DFT results

## reaction Al(N(CH3)2)(iPr-amd)* → Al(iPr-amd)* + N(CH3)2* on Al/Co-terminated CoAl(110), iPr-amd: N,N'-diisopropylacetamidinate
optB88-vdW//rev-vdW-DF2 results
remark: the same calculation in rev-vdW-DF2 missed its lab check
activation barrier from the adsorbed reactant: 0.76 eV

## gaseous SiF2I⁻, singlet, anion of: difluoroiodosilyl radical
ωB97X-D3(BJ) results
harmonic wavenumber (mode 1 of 6 in ascending order): 144 cm-1
harmonic wavenumber (mode 2 of 6 in ascending order): 152 cm-1
harmonic wavenumber (mode 3 of 6 in ascending order): 294 cm-1
harmonic wavenumber (mode 4 of 6 in ascending order): 345 cm-1
harmonic wavenumber (mode 5 of 6 in ascending order): 740 cm-1
harmonic wavenumber (mode 6 of 6 in ascending order): 749 cm-1

## NO-covered Mo(321), periodic surface cell of 1.11 square nanometres
r2SCAN+rVV10//rev-vdW-DF2 results
remark: the surface itself rearranges; lies above a mixture of thinner and denser layers in rev-vdW-DF2
mean adsorption energy per adsorbate (negative if bound) (14.4 per nm²): -2.91 eV

## gas-phase reaction SiCl3(CH2CH2CH3) + Si(O)(OSiH3)3 → SiCl3(CH2CH2CH2) + Si(OH)(OSiH3)3, second reactant: a molecular model of a non-bridging oxygen, which is an Si-O radical; surface modeled: silica
r2SCAN-D4//ωB97X-D3(BJ) results
remark: not checked against measurements
reaction enthalpy at 298 K: -86.9 kJ/mol

## amorphous In-Ga-Zn-O (In:Ga:Zn = 2:1:2), O atom (neighbours Ga at 1.89 Å (which has 3 O), Zn at 2.04 Å (4 O), In at 2.13 Å (4 O), In at 2.46 Å (6 O); 2.41 Å from the defect) at an O vacancy (charge +1; the missing O was bonded to 1 In, 1 Ga and 1 Zn; nearest metals Ga at 1.8 Å, Zn at 1.9 Å, In at 2.4 Å, Zn at 3.3 Å and Zn at 3.4 Å)
HSE06 on r2SCAN geometries results
remark: not checked against measurements; a learned potential made the glass; this form is never the stable one in HSE06
isotropic ¹⁷O hyperfine coupling: -38.1 MHz
principal ¹⁷O hyperfine value (smallest in size): -26.0 MHz
principal ¹⁷O hyperfine value (middle in size): -26.1 MHz
principal ¹⁷O hyperfine value (largest in size): -62.3 MHz

## gaseous SnH2I2, name: dihydridodiiodotin
CCSD(T)//ωB97X-D3(BJ) results
remark: not checked against measurements; probably a little low, as the bonds to iodine come out too short
vertical electron affinity: 0.36 eV
anion vertical detachment energy: 2.73 eV

## gaseous Si(NCO)2⁻, doublet, anion of: bis(isocyanato)silicon
ωB97X-D3(BJ) results
zero-point energy: 0.719 eV
lowest harmonic wavenumber: 31 cm-1
highest harmonic wavenumber: 2357 cm-1

## interstitial H near the interface of Al2O3 on As-terminated In0.5Ga0.5As(001), 9.2 Å into the In0.5Ga0.5As from interface 1, the upper As-terminated (001) face of In0.5Ga0.5As against Al2O3, bonded to 1 As + 1 In at charge +1, bonded to 1 Ga at charge -1, Fermi level at the VBM of In0.5Ga0.5As, against H2 molecules
HSE06 results
remark: one site in one model; its depth differs with its charge; not checked against measurements
formation energy (charge -1): 2.19 eV

## ligand substitution [In(H₂O)₆]³⁺ + H₂P₂O₇²⁻ → [In(H₂P₂O₇)(H₂O)₅]⁺ + H₂O in water, ligand, in any protonation state: pyrophosphate
PBE0-D3(BJ)/SMD//B3LYP-D4 with no outer waters results
remark: the same calculation in ωB97M-V/SMD missed its lab check; the method's mean absolute error on like measurements is 8.8 log units
log10 of the binding constant at 25 °C: 19.1

## one Na atom on a defect-free, freestanding hexagonal SiO₂ bilayer
rev-vdW-DF2 on r2SCAN+rVV10 geometries results
remark: the same calculation in r2SCAN+rVV10 missed its lab check
binding energy (at its deepest site, against the free atom, positive if bound): 0.33 eV
energy relative to the free atom (at the transition state for passing through): 0.42 eV

## pair of neutral H and Ba atoms in vacuum, ΔE = E_pair − ΣE_atom, lowest electronic state identified
scalar-relativistic CCSD(T) results
remark: not checked against measurements
interaction energy (0.05 Å apart): 10382.4 eV
interaction energy (0.07 Å apart): 6479.0 eV
interaction energy (0.1 Å apart): 3762.2 eV
interaction energy (0.125 Å apart): 2613.5 eV
interaction energy (0.2 Å apart): 1155.1 eV
interaction energy (0.35 Å apart): 353.3 eV

## HfCp2Cl2 adsorbed on Si(100)-(2×1), with one Cl on each dimer atom, molecular adsorption, coverage 0.85 nm⁻²
r2SCAN+rVV10 results
deformation energy of the surface: 0.01 eV
deformation energy of the adsorbate: 0.00 eV
interaction energy of the deformed adsorbate and surface: -0.53 eV
nonlocal dispersion term of the adsorption energy: -0.39 eV